RPBE on rescaled rev-vdW-DF2 geometries run on substitutional As on the Ti site 4.5 Å below the Si-terminated C49-TiSi₂(021) surface, axes a < c < b, As relaxes off the site (remark: the same calculation in rev-vdW-DF2 missed its lab check on pure metals; the real surface would probably be partly covered by its own adatoms; metastable, as a structure with a displaced host atom lies lower) finished: substitution energy E_sub with AsH₃ gas minus 3/2 H₂ as the As reservoir and solid Ti as the Ti reservoir = 3.95 eV